Computed values

Compound & Space group & Method & Average distance d_avg from Rb to the 17 nearest atoms [Å] \\
\hline
RbCu3S2 & C2/m & PBEsol & 3.570 \\